Simulation summary

ScInN2 (P4/mmm), neutral Sc vacancy, 32-atom cell; DFT-LDA (remark: doubtful: the moment doesn't fit the electron count, so bands are partly filled on this k-mesh); net spin magnetic moment per cell: 0.534 μB; highest spin magnetic moment among all atomic sites: 0.117 μB
SnTiS<sub>4</sub> (tin titanium sulfide) (P-3m1, #164), substitutional vanadium on the Ti site, 1-in-4 replacement; DFT-LDA (remark: doubtful); net spin magnetic moment per cell: 1 μB
zinc-blende InN, neutral In-site vacancy, supercell of 32 atoms; PBE+D3(BJ); net spin magnetic moment per cell: 3.067 μB; highest spin magnetic moment among all atomic sites: 0.644 μB
InGa<sub>3</sub>Al<sub>2</sub>N<sub>6</sub> (indium gallium aluminum nitride) (P3m1, #156), neutral N-site vacancy (site 1 of 6), supercell of 36 atoms; DFT (PBE) (remark: doubtful); net spin magnetic moment per cell: 0.125 μB; highest spin magnetic moment among all atomic sites: 0.017 μB
RbLuSe<sub>2</sub> (rubidium lutetium selenide) (R-3m, #166), neutral Lu-site vacancy, supercell of 28 atoms; DFT (PBE) (remark: doubtful); net spin magnetic moment per cell: 2.127 μB; highest spin magnetic moment among all atomic sites: 0.171 μB
ordered Cd<sub>0.25</sub>Zn<sub>0.75</sub>O (Amm2, #38), substitutional Cu on the Zn site (site 2 of 2), doped with 8.33% copper; DFT (PBEsol); net spin magnetic moment per cell: 1.06 μB; highest spin magnetic moment among all atomic sites: 0.564 μB
normal spinel SnZn<sub>2</sub>O<sub>4</sub>, neutral Sn-site vacancy, supercell of 28 atoms; DFT (PBEsol); net spin magnetic moment per cell: 4.001 μB; highest spin magnetic moment among all atomic sites: 0.583 μB
Ir-Co-Ni-Al compound IrCo<sub>2</sub>Ni<sub>3</sub>Al<sub>6</sub> (I4/mmm, #139), neutral Al-site vacancy (14-fold site), supercell of 24 atoms; LAK (remark: doubtful); net spin magnetic moment per cell: 5.034 μB; highest spin magnetic moment among all atomic sites: 1.289 μB
PtCs<sub>2</sub>IBr<sub>3</sub> (Amm2, #38), substitutional S on the I site, 1-in-4 replacement; DFT (PBEsol); net spin magnetic moment per cell: 1 μB; highest spin magnetic moment among all atomic sites: 0.313 μB
Al<sub>3</sub>Ga<sub>3</sub>PAs<sub>5</sub> (P3m1, #156), substitutional Si on the As site (site 5 of 5), 1-in-20 replacement; DFT-LDA (remark: doubtful); net spin magnetic moment per cell: 0.383 μB; highest spin magnetic moment among all atomic sites: 0.034 μB
Cd8S7Se (Cmmm), P substituting for S (site 2 of 3), 7.14% P; HSE06 hybrid DFT (remark: doubtful); net spin magnetic moment per cell: 0.003 μB; highest spin magnetic moment among all atomic sites: 0.001 μB
MgInAlO4 (R3m), Au substituting for Mg, 1 in 4; DFT (PBE); net spin magnetic moment per cell: 1 μB; highest spin magnetic moment among all atomic sites: 0.465 μB
alpha-cristobalite SiO<sub>2</sub>, substitutional B on the Si site, doped with 12.5% boron; BLYP; net spin magnetic moment per cell: 1 μB; highest spin magnetic moment among all atomic sites: 0.189 μB
ScZnAlO<sub>4</sub> (scandium zinc aluminum oxide) (R3m, #160), substitutional Sn on the Al site, 1-in-4 replacement; DFT (PBEsol) (remark: doubtful); net spin magnetic moment per cell: 0.122 μB; highest spin magnetic moment among all atomic sites: 0.032 μB
ordered Hf<sub>0.75</sub>Ti<sub>0.25</sub>O<sub>2</sub> (Fmm2, #42), substitutional La on the Hf site (8-fold site), 1-in-6 replacement; PW91 (remark: doubtful); net spin magnetic moment per cell: 0.996 μB
KTlCr<sub>2</sub>F<sub>6</sub> (potassium thallium chromium fluoride) (Fm-3m, #225), substitutional Cd on the Tl site, 1-in-4 replacement; RPBE; net spin magnetic moment per cell: 31 μB; highest spin magnetic moment among all atomic sites: 3.673 μB